Within HSE06, Cs1 Hg1 Pr1 Te3 in No. 63 (remark: 4f levels left out) is found to have a computed E_g (direct) of 1.70 eV and a computed band-gap energy (incl. SOC) of 1.47 eV.
Within r2SCANh, Ba4SrO5 in I4/m (remark: without LO-TO splitting) is found to have a top zone-centre optical mode of 314 cm^-1.
TiNb4C4 in I4/m was studied in r2SCAN, where its rigidity modulus equals 152 GPa and its E equals 375 GPa.
C1 Fe6 Mo6 in No. 227 was studied in r2SCAN, where its rigidity modulus equals 117 GPa and its E equals 299 GPa.